First-principles data

Formula  System  Theory  Remark  Result
O vacancy with 2 N in place of 2 O beside it near the interface of amorphous Al2O3 on amorphous InGa3Zn2O8  0.7 angstroms inside the Al2O3 (amorphous) from interface 1  TASK  one site in one model; one charge is only metastable; the glass itself may hold the carrier; the defect moves or rebonds away from this site; an unsure charge correction; a broken-symmetry spin state; the same calculation in HSE06 missed its lab check  Et − Ev (+6/+5), a-InGa3Zn2O8 -0.61 eV
Hf-site Ga near the a-HfO2/a-InGa3Zn2O8 interface  6-coordinated site (all O) in amorphous HfO2, 0.5 Å away from interface 1  HISS  one site in one model; not converged with the cell's size; the same calculation in HSE06 missed its lab check  Et − Ev (0/-1), a-InGa3Zn2O8 1.77 eV